According to DD-PBE0 on HSE06 geometries, the Vac_O-F_O associate in theta-aluminium oxide [C2/m] (charge 0, spin 1/2, on the O site with 3 Al at a mean 1.83 Å and the O site with 3 Al at a mean 1.79 Å, about C1 symmetry, nucleus: O with 3 Al at 1.75 to 1.89 Å, 3.09 Å from the atom with the most spin) has an isotropic ¹⁷O hyperfine coupling a of -37.6 MHz, an axial ¹⁷O hyperfine coupling b (A∥ = a + 2b) of -4.84 MHz, a quadrupole coupling eQVzz/h of ¹⁷O of 2.81 MHz and a net spin on the atom (in its Voronoi cell) of 0.038 electrons.

According to PBEsol on HSE06 geometries, the Cuᵢ-Ca_Hf associate in baddeleyite-type hafnium dioxide (charge +2, spin 1/2, about C1 symmetry, nucleus: O with 3 Hf at 2.02 to 2.11 Å, 4.91 Å from the atom with the most spin) has an isotropic ¹⁷O hyperfine coupling a of -2.79 MHz, an axial ¹⁷O hyperfine coupling b (A∥ = a + 2b) of -6.72 MHz, a quadrupole coupling eQVzz/h of ¹⁷O of 0.72 MHz and a net spin on the atom (in its Voronoi cell) of 0.042 electrons.

At the HSE06 level, Si on Zr's site next to Y on Zr's site in monoclinic ZrO2 [P21/c] (charge 0, spin 1/2, about C1 symmetry, nucleus: O with 3 Zr at 2.10 to 2.22 Å and 1 O at 2.18 Å, 2.18 Å from the atom with the most spin) (remark: a lower, rearranged state exists) shows an isotropic ¹⁷O hyperfine coupling a of -58.3 MHz, an axial ¹⁷O hyperfine coupling b (A∥ = a + 2b) of -56.9 MHz, a quadrupole coupling eQVzz/h of ¹⁷O of -6.22 MHz, a field-gradient asymmetry η of 0.39, a net spin on the atom (in its Voronoi cell) of 0.354 electrons and a net s spin on the atom (in its PAW sphere) of 0.010 electrons.